Calculated properties

Formula & Symmetry & System & Method & Remark & Result & observed \\
\hline
(11-20)-oriented trigonal YScCu₂Ga₂ surface & P-3m1 & 6.4 Å slab & HSE06 & doubtful: it includes the strain energy of another functional's geometry & surface energy per unit area 1.64 J/m² & - \\
tetragonal Ba₄Ti₃SnS₁₂ & I4mm & - & HSE06 & - & calculated bandgap 0.66 eV & - \\
Bi4Sb2SeTe8 & Cm & - & rev-vdW-DF2 & - & V/N 33.7 A^3/atom & - \\
(1 0 1)-oriented tetragonal Sr₄AuGa surface & P4/mmm & 11.1 Å slab & PET-MAD-S 1.6 (machine-learned potential) & - & surface energy per unit area 0.66 J/m² & - \\
(0 0 1)-oriented monoclinic SrY₂Ni₄Ga₂ surface & C2/m & 7.8 Å slab & r2SCAN & - & average nearest-neighbour interatomic distance 2.536 Å; film thickness measured between the outermost atomic centers 5.980 Å; minimum nearest-neighbour distance 2.395 Å & - \\
(0 1 0)-oriented orthorhombic Sc₆Au₅Ga surface & Cmmm & 14.3 Å slab & vdW-DF3-opt1 & doubtful: it includes the strain energy of another functional's geometry & surface energy per unit area 1.31 J/m² & - \\
La2PdAs & Cmcm & (001) surface, 8.7 Å film & HSE06 & - & workfunction 2.90 eV & - \\
orthorhombic CoRu₂PtNi₃ & Imm2 & - & HISS & - & DOS near E_F (about ±0.4 eV) 0.351 states/eV per atom; DOS spin polarization near E_F -31.96 %; largest atomic spin magnetic moment 2.136 Bohr magnetons & - \\
CdSiP2 & I-42d & - & HSE06 & - & calculated max. energy gap near E_F 1.984 eV; calculated energy separation between the highest filled and lowest empty states 1.984 eV & band gap = 2.2 eV \\
NaCl-type InAs & - & - & HSE06 & doubtful & DOS near E_F (about ±0.4 eV) 0.478 states/eV per atom & - \\
Sn3Te & P4/mmm & - & r2SCAN & - & unit cell dimension a 4.389 Å; c 6.229 Å & - \\
rhombohedral Cd₂HgSe₃ & R3 & Au_Cd (site 1 of 2), 1 of 8 replaced & LDA & doubtful & total spin moment per cell 0.001 Bohr magnetons; largest atomic spin magnetic moment 0.000 Bohr magnetons & - \\